DFT results

α-cristobalite SiO2(101) with 4.9 single silanols per nm², band of the antisymmetric N-C stretch of CH2 bonded to C and N (mixed with the skeletal bend at CH2 bonded to two C; one mode per cell) at the reacting site after the step O-H* + SiMe3(NC4H8) → O-SiMe2(NC4H8)* + CH4, 1.6 nm² cell by r2SCAN+rVV10 (remark: not checked against measurements; the product may have lower forms) => out-of-plane IR intensity per cell 20 km/mol